According to r2SCAN+rVV10, the etch step *Al + *OH + HI(g) → *Al-I + H2O(g) (HI turning OH into H2O) on amorphous Al2O3 with 7.2 OH per nm² (1.11 nm² cell) (remark: one patch of a glass that a learned potential made; other bonds change too; the saddle covers only a later part of the step; the surface is metastable, as it has a lower form) has a Bader charge of the reacting Al atom at the transition state of 2.57 e, a Bader charge of the reacting O atom at the transition state of -1.37 e, a Bader charge of the reacting I atom at the transition state of -0.75 e and a Bader charge of the reacting H atom at the transition state of 0.61 e.
At the r2SCAN+rVV10 level, the reaction N2H4(g) + H* → N2H3* + H2(g) (exchange with a surface group; the molecule's H atom bonds to the surface group's H atom, and the rest of the molecule stays on the surface) at a surface Al atom on otherwise clean AlN(10-10) (simulation cell of area 1.23 nm²) (remark: the saddle covers only a later part of the step; the saddle may be that of another motion; charges from the smooth valence density) shows a Bader charge of the reacting Al atom at the transition state of 2.42 e and a Bader charge of the reacting N atom at the transition state of -1.16 e.
According to r2SCAN+rVV10, the reaction O-AlMeCl* + H2O → O-AlCl(OH)* + CH4 (co-reactant's ligand exchange; following O-H* + AlMe2Cl → O-AlMeCl* + CH4; the grafted Al is bonded to one O and one OH of the surface) on a-HfO2 (6.7 OH/nm²) (simulation cell of area 1.19 nm²) (remark: one patch of a glass that a learned potential made; charges from the smooth valence density) has a Bader charge of the reacting Al atom at the transition state of 2.44 e, a Bader charge of the reacting C atom at the transition state of -0.60 e, a Bader charge of the reacting O atom at the transition state of -1.30 e and a Bader charge of the reacting H atom at the transition state of 0.38 e.